According to RPBE on rescaled r2SCAN geometries, interstitial I (I_i) in cubic Ir (space group No. 225) (energetically preferred site, I with 6 neighboring Ir, referenced to I2 gas) (remark: not checked against measurements; the small cell strains the interstitial, raising its energy) has a solution energy (without zero-point energy) of 12.20 eV and a solution energy (with zero-point energy from r2SCAN) of 12.24 eV.

At the HSE06 on r2SCAN geometries level, an extra Ru atom in amorphous Si2N2O (charge -1, Fermi level at mid-gap, mean over cells' lowest sites) (remark: not checked against measurements; a learned potential made the glass; the guest binds to a flaw of the glass in some cells; the glass settled further in some cells) shows a solution energy (against a free Ru atom) of -2.91 eV.

At the r2SCAN+rVV10 on r2SCAN geometries level, one Ge atom dissolved in the fluorosilicate dielectric (SiOF) with 7% F (defect charge 0, energetically preferred site of each cell, arithmetic mean over cells) (remark: not checked against measurements; the glass is a bond-switching model) shows a solution energy (against bulk Ge) of 2.93 eV and a solution energy (against a free Ge atom) of -1.13 eV.

According to r2SCAN, an extra Mg atom in hydrogenated amorphous silicon carbide (SiC:H) with 42% H (charge +2, Fermi level at mid-gap, mean over cells' lowest sites) (remark: not checked against measurements; the glass is a bond-switching model) has a solution energy (against bulk Mg) of 2.86 eV and a solution energy (against a free Mg atom) of 1.15 eV.